intermetallic PuNiIr (Imma, no. 74) by DFT (r2SCAN) → interband imaginary permittivity ε″ at 0.5 eV 99, interband imaginary permittivity ε″ at 0.75 eV 67, interband imaginary permittivity ε″ at 1 eV 52, interband imaginary permittivity ε″ at 1.25 eV 47, interband imaginary permittivity ε″ at 1.5 eV 40, interband imaginary permittivity ε″ at 2 eV 25
intermetallic ZrRu2Zn (P4/mmm, no. 123) by DFT (r2SCAN) → unscreened Drude plasma energy 5.31 eV, lowest of the three principal unscreened plasma energies 5.13 eV, lowest plasmon frequency 14.26 eV, solar absorptivity of the opaque material 42 %, light transmittance τ_v of a 10 nm layer 35 %, width of the photon-energy range with hyperbolic dispersion 0.00 eV